DFT results

crystal  symmetry  case  functional  remark  result
FeZr6Cl15  Im-3m  -  r2SCAN+rVV10  -  volume 24 Å³/atom
antifluorite Rb2Te  Fm-3m  -  r2SCAN+rVV10  -  rms displacement along one axis at 0 K (Rb) 0.059 Å; rms displacement along one axis at 0 K (Te) 0.049 Å
Cu2InBS4  I-4  conduction electrons  HSE06 with spin–orbit coupling  -  Seebeck coefficient at 300 K (doping 1e+18 per cm³) -316 μV/K; Seebeck coefficient at 300 K (doping 1e+19 per cm³) -138 μV/K; Seebeck coefficient at 300 K (doping 1e+20 per cm³) -38 μV/K
BaGe  Cmcm  hole-type charge carriers  r2SCAN with spin–orbit coupling  The undoped crystal's own electrons and holes change the coefficient by 10 μV/K or more up to 10²⁰ per cm³ at 300 K, up to 10²¹ at 600 K and up to 10²¹ at 900 K, and the second set's often at heavier doping and lower temperature too. Those values, of which some even have their sign reversed, hang on the overlap, and on giving electrons and holes the same relaxation time. r2SCAN can close a real gap. HSE06 gives these bands no gap  highest power factor over relaxation time (300 K) 0.55 ×10¹⁰ W/(m K² s); highest power factor over relaxation time (600 K) 1.5 ×10¹⁰ W/(m K² s); highest power factor over relaxation time (900 K) 1.2 ×10¹⁰ W/(m K² s)
Mo2Se3S  P-6m2  conduction electrons  r2SCAN with spin–orbit coupling  The undoped crystal's own electrons and holes change the coefficient by 10 μV/K or more up to 10¹⁸ per cm³ at 600 K and up to 10¹⁹ at 900 K, and the second set's often at heavier doping and lower temperature too. Those values hang on the gap, and on giving electrons and holes the same relaxation time. r2SCAN usually makes a gap too narrow  Seebeck coefficient at 900 K (doping 1e+18 per cm³) -61 μV/K; Seebeck coefficient at 900 K (doping 1e+19 per cm³) -192 μV/K; Seebeck coefficient at 900 K (doping 1e+20 per cm³) -173 μV/K; Seebeck coefficient at 900 K (doping 1e+21 per cm³) -36 μV/K
monoclinic AlNbO4  C2/m  electrons  HSE06 with spin–orbit coupling  -  Seebeck coefficient at 900 K (doping 1e+18 per cm³) -751 μV/K; Seebeck coefficient at 900 K (doping 1e+19 per cm³) -553 μV/K; Seebeck coefficient at 900 K (doping 1e+20 per cm³) -355 μV/K; Seebeck coefficient at 900 K (doping 1e+21 per cm³) -168 μV/K
VWMo2  Fm-3m  -  r²SCAN  -  superconducting temperature at other mu star (0.10) 0.00 K; superconducting temperature at other mu star (0.16) 0.00 K
CaPdF6  R-3  hole-type charge carriers  r2SCAN with spin–orbit coupling  The holes are so heavy that they may hop rather than move in bands, which the calculation assumes  Seebeck coefficient at 900 K (doping 1e+18 per cm³) 895 μV/K; Seebeck coefficient at 900 K (doping 1e+19 per cm³) 697 μV/K; Seebeck coefficient at 900 K (doping 1e+20 per cm³) 498 μV/K; Seebeck coefficient at 900 K (doping 1e+21 per cm³) 299 μV/K